Computed values

[DFT-r2SCAN] CsRbPdSe2 [Imm2]: energy relative to the C2/m order with 71% unlike pairs = 0.902 meV/atom